{"compound": "aqueous [Ag(CN)3]²⁻ ion", "system": "trigonal planar, singlet, ligand bound by 3 C; ligand, in any protonation state: cyanide", "method": "B3LYP-D4/C-PCM with no outer waters", "shortest Ag–C(ligand) bond length [Å]": 2.177, "longest bond length from Ag to the ligand's C [Å]": 2.182}